compound, symmetry, case, functional, remark, result, experimental value
rhombohedral BaRa2In3Si3H3, R3, -, rMS-RPBEl, -, hole eff. mass (directional harmonic avg.) 0.105 m₀, -
Ge3S4Se2, -, freestanding sheet, r2SCAN, -, E_vac − E_VBM 5.91 eV, -
rhombohedral Ga2AlB2P5, R3m, under uniaxial strain of -2% in the [0001] direction, PBEsol, -, hole eff. mass (directional harmonic avg.) 0.306 m₀; E_strain 4.917 meV/atom; longitudinal stress in uniaxial tension (+) or compression (−) -4.687 GPa, -
tetragonal Ag4InSn2Sb, I4/mmm, -, LDA, -, volume 22.0 Å3/atom, -
orthorhombic SnPbGe2, Pmn2_1, -, PBEsol, -, electronic DOS in a window of about ±0.4 eV centered on the Fermi energy 0.152 states/eV per atom; relative energy E_rel (reference: Pmc21 ordering) 0.779 meV/atom, -
monoclinic Ag4HgGe2Te7, Cc, -, B1WC, -, computed band gap Eg 0.63 eV, -
monoclinic ZnPb2Sn3Te5Se, Cm, -, PBEsol, -, volume 31.2 Å3/atom, -
Fe7Ni2, P-3m1, -, SevenNet-l3i5 (machine-learned potential), without LO-TO splitting, top zone-centre optical mode 246 1/cm, -
cubic MgSn3, Pm-3m, -, HSE06, -, electronic DOS in a window of about ±0.2 eV centered on the Fermi energy 0.439 states/eV per atom, -
hexagonal CeNiAl, P-62m, -, HSE06, -, volume 18.0 Å3/atom, -
Cs2ZnCdAs2, P-4m2, -, r2SCAN, -, formation energy -0.51 eV/atom, -
orthorhombic InAl3NAs3, Pmm2, -, PBEsol, -, shear sound speed (polycrystalline) 2.923 km s⁻¹; Debye characteristic temperature from elastic data 358.8 K, -
rhombohedral PbLaPSe, R3m, -, HSE06, -, volume 28.9 Å3/atom, -
monoclinic CuAu6In2, C2/m, -, BLYP, -, electronic DOS in a window of about ±0.2 eV centered on the Fermi energy 0.295 states/eV per atom, -
β-Mg2SiO4, -, -, M06-2X, -, computed band gap Eg 9.93 eV, "Mg2SiO4 (forsterite, olivine, Pnma): band gap 8.8 eV (approximate)"
orthorhombic LaScPtPdZn4, Amm2, -, PBEsol, -, formation energy -0.58 eV/atom, -